First-principles data

* CdSnAs$_2$ in Pbam, No. 55: PBEsol Wulff-averaged surface energy 0.32 J m-2, fractional area of the dominant set of symmetry-equivalent faces on the Wulff polyhedron 52 %
* NaSnP in P2$_1$/c, No. 14: r2SCAN+rVV10 theoretical E$_g$ (direct) 0.80 eV